| Crystal | System | Method | Remark | Co 2p3/2 binding energy (referenced to the Fermi level, calibrated to one measured line) [eV] |
|---|---|---|---|---|
| bare Co(0001) | surface Co atom (bonded to 9 Co, and to F of the adsorbate; 0.1 Å above the adsorbate-free surface's top heavy atom; one of 5 alike) beside the adsorbed product of the step MoF6 → MoF5* + F*, coverage 1.19 per nm² | PBEsol ΔSCF on r2SCAN+rVV10 geometries | its lab check passed, but had no case like this; its calibration, in a metal, may not carry over; the product may have lower forms; about the mean of a spin-split line | 778.24 |
| bare CoSi2(111), ending in a Si-Co-Si trilayer | surface Co atom (bonded to 7 Si, and to Cl of the adsorbate; 0.5 Å below the adsorbate-free surface's top heavy atom) beside reacted SiMe2Cl2 (split into C2H6ClSi (on Co) and Cl (on Co and Si)), coverage 0.91 per nm² | RPBE ΔSCF on r2SCAN+rVV10 geometries | its lab check passed, but had no case like this; its calibration, in a metal, may not carry over; other products may be lower | 778.32 |